(001) Al₆Cu surface (I4/mmm, #139), 13.4 Å film | EAM (force field) | surface energy 0.97 J/m2
Sc2GeSe4 (R3m), neutral Sc vacancy (site 2 of 2), 28-atom cell, from the pure elements | SevenNet-l3i5 (machine-learned potential) (remark: doubtful: it includes the strain energy of another functional's geometry) | formation energy 4.04 eV
(001) YMg₂ surface (I4₁/amd, #141), 20.6 Å film | LDA (remark: doubtful: it includes the strain energy of another functional's geometry) | surface energy 1.00 J/m2
Nb3N (Pnma), Zr substituting for Nb (14-fold site), 1 in 24 | PBEsol | density of states within about 0.4 eV of the Fermi level 0.554 states/eV per atom
orthorhombic Sb₂S₃, Re at the Sb position (Re_Sb) (5-fold site), 1 in 16 | r2SCAN | net spin moment of the cell 2 μB | largest spin moment on one atom 1.127 μB
(010) Mo₂TaTi surface (Cmcm, #63), 8.9 Å film | HSE03 | work function 4.65 eV
FePtNi2 (I-4m2), (100) surface, 7.3 Å film | r2SCAN | density of states within about 0.2 eV of the Fermi level 0.796 states/eV per atom | spin polarisation near the Fermi level -70.74 % | largest spin moment on one atom 3.417 μB
BeMgSe₂ (I-42d, #122) | PBEsol | elastic constant C13 50.89 GPa | elastic constant C33 71.52 GPa | elastic constant C44 38.60 GPa | Poisson's ratio (Hill average) 0.309 | longitudinal speed of sound in a polycrystal 5.086 km/s | transverse speed of sound in a polycrystal 2.672 km/s
FeSi-type AlPd | HISS | density of states within about 0.4 eV of the Fermi level 0.222 states/eV per atom
AuAgPd₂V₂ (C2, #5) | PBEsol (remark: doubtful) | volume 14.6 Å³/atom
LaCuAuGe2 (I-4m2), (100) surface, 10.7 Å film | PBEsol | work function 4.03 eV
Ca2PtAu (Amm2), Cu substituting for Pt, 1 in 6 | HSE06 | density of states within about 0.4 eV of the Fermi level 0.322 states/eV per atom
Zn₆HfSc₅, (010)-oriented slab, about 14 Å thick ({110} on the underlying cubic axes), with Y for the outermost Sc | r2SCAN | work function 3.08 eV
scheelite-type TcKO₄ | PBEsol | calculated band gap 3.37 eV
(11-20) Au₂MgCa surface (R-3m, #166), 4.7 Å film | BLYP | density of states within about 0.2 eV of the Fermi level 0.399 states/eV per atom
PtNiCuAl3 (P3m1) | MS-PBEl | density of states within about 0.4 eV of the Fermi level 0.267 states/eV per atom
YAuIn (P-62m), (10-10) surface, 19.8 Å film | LDA | work function 3.27 eV
MoTa₂N₃ (P-6m2, #187), neutral Mo vacancy (V_Mo), 24-atom cell | BEEF-vdW | density of states within about 0.4 eV of the Fermi level 0.326 states/eV per atom
Sn₄Cd₂Pb₂TeS₇ (Cm, #8) | PET-OMat-S (machine-learned potential) | transverse speed of sound in a polycrystal 1.443 km/s | elastic Debye temperature 159.8 K
(100) CaRb₂Cl₂I₂ surface (I4/mmm, #139), 8.0 Å film | PBEsol | electron affinity 1.72 eV
CrMgO₃ (R-3, #148) | HSEsol | largest spin moment on one atom 1.968 μB
Ni₆TiGe (P4/mmm, #123), neutral Ge antisite on the Ti site (Ge_Ti), 32-atom cell | r2SCAN | density of states within about 0.4 eV of the Fermi level 0.638 states/eV per atom
monoclinic WO₃ (P2₁/c, #14) | DSH (remark: doubtful: the cell's symmetry or starting geometry may have kept it from a lower structure) | calculated widest gap near the Fermi level 3.749 eV | calculated gap between filled and empty levels 3.749 eV [experiment: band gap 2.75 eV]
Sn₂Si₅ (P1, #1), B at the Si position (B_Si) (site 10 of 10), 1 in 20 | r2SCAN+SOC | density of states within about 0.4 eV of the Fermi level 0.093 states/eV per atom